DFT results

We ran r2SCAN+rVV10 on K2Ti2Se5 (C2/c) and found that its electron mass (along b) is 1.1 m_e, its electron mass (along [10−1]) is 1.4 m_e and its electron mass (at 8° from [101]) is 3.9 m_e.
When CuTeF6 (C2/c) is calculated with DFT (r2SCAN), the electron mass (along b) is 3.2 m_e and the electron mass (at 2° from the normal to the bc plane) is 9.9 m_e.
When C8H12I2N4Se2 (P-1, no. 2) is calculated with r2SCAN+rVV10, the electron mass (at 11° from [1−11]) is 4.7 m_e, the electron mass (at 19° from a) is 12 m_e and the electron mass (at 7° from [011]) is 38 m_e.
When ludwigite-type MgFe2O2(BO3) is calculated with r2SCAN+U, the electron mass (along c) is 20 m_e.
When Sr3Sn2VO9 (C2/m) is calculated with r2SCAN+U, the electron mass (along a) is 2.3 m_e, the electron mass (along b) is 6.7 m_e and the electron mass (along c) is 31 m_e.
When BaMoON2 (C2221) is calculated with DFT (r2SCAN), the electron mass (along b) is 0.48 m_e, the electron mass (along a) is 1.7 m_e and the electron mass (along c) is 2.7 m_e.
We ran r2SCAN+rVV10 on K3NaAg2Sb2 (Pm, no. 6) and found that its electron mass (along b) is 0.18 m_e, its electron mass (at 12° from c) is 0.65 m_e and its electron mass (at 12° from the normal to the bc plane) is 1.0 m_e.
We ran r2SCAN+rVV10 on C14H13BN6ORuS (P-1, no. 2) and found that its electron mass (at 7° from the normal to the bc plane) is 12 m_e and its electron mass (at 7° from c) is 28 m_e.
When YBi3Ti3O12 (Pc) is calculated with DFT (r2SCAN), the electron mass (along c) is 0.85 m_e and the electron mass (along b) is 0.90 m_e.
When Ba2MgHfS5 (Cmc21) is calculated with r2SCAN+rVV10, the electron mass (along a) is 0.25 m_e, the electron mass (along c) is 0.94 m_e and the electron mass (along b) is 3.3 m_e.
We ran DFT (r2SCAN) on KEu(SO4)2 (P-1, no. 2) and found that its electron mass (at 16° from a) is 10 m_e, its electron mass (at 17° from [111]) is 24 m_e and its electron mass (at 24° from [01−1]) is 48 m_e.
We ran DFT (r2SCAN) on Zn4FeSe5 (Cm, no. 8) and found that its electron mass (at 3° from a) is 4.8 m_e, its electron mass (at 3° from the normal to the ab plane) is 19 m_e and its electron mass (along b) is 20 m_e.
We ran r2SCAN+rVV10 on BiSnBS4 (P21) and found that its electron mass (at 3° from the normal to the ab plane) is 0.41 m_e, its electron mass (along b) is 0.45 m_e and its electron mass (at 3° from a) is 1.3 m_e.
We ran r2SCAN+rVV10 on CsCuZnTe2 (Cmme, no. 67) and found that its electron mass (along c) is 0.25 m_e, its electron mass (along a) is 0.29 m_e and its electron mass (along b) is 36 m_e.
We ran DFT (r2SCAN) on AgCuAl2O4 (P-6m2, no. 187) and found that its electron mass (in the ab plane) is 1.5 m_e and its electron mass (along c) is 0.47 m_e.
We ran r2SCAN+rVV10 on C12H19NOZn (P-1, no. 2) and found that its electron mass (at 14° from [1−11]) is 4.1 m_e and its electron mass (at 20° from the normal to the ac plane) is 10 m_e.
When Cs2Ca(CO3)2 (R-3m, no. 166) is calculated with DFT (r2SCAN), the electron mass (in the ab plane) is 0.87 m_e and the electron mass (along c) is 2.5 m_e.
When RaHf(PO4)2 (C2/m, no. 12) is calculated with DFT (r2SCAN), the electron mass (along b) is 0.76 m_e, the electron mass (at 15° from the normal to the ab plane) is 0.93 m_e and the electron mass (at 15° from a) is 1.6 m_e.
When Ga2TeSe2 (Cc, no. 9) is calculated with r2SCAN+rVV10, the electron mass (at 3° from the normal to the ab plane) is 0.10 m_e, the electron mass (at 3° from a) is 0.19 m_e and the electron mass (along b) is 0.21 m_e.
We ran DFT (r2SCAN) on La5O2NS4 (C2/m) and found that its electron mass (along b) is 1.4 m_e, its electron mass (along a) is 2.0 m_e and its electron mass (normal to the ab plane) is 3.2 m_e.
When Ca(SH)I (P63mc, no. 186) is calculated with r2SCAN+rVV10, the electron mass (in the ab plane) is 0.58 m_e and the electron mass (along c) is 1.4 m_e.
We ran r2SCAN+rVV10 on CsCuNpS3 (Cmcm, no. 63) and found that its electron mass (along c) is 2.5 m_e, its electron mass (along a) is 2.5 m_e and its electron mass (along b) is 15 m_e.
When Li2HfBr6 (P-31c, no. 163) is calculated with r2SCAN+rVV10, the electron mass (in the ab plane) is 2.3 m_e and the electron mass (along c) is 15 m_e.
We ran r2SCAN+rVV10 on Bi2SeCl2 (C2/m) and found that its electron mass (along b) is 0.34 m_e, its electron mass (at 4° from c) is 0.44 m_e and its electron mass (at 4° from the normal to the bc plane) is 1.3 m_e.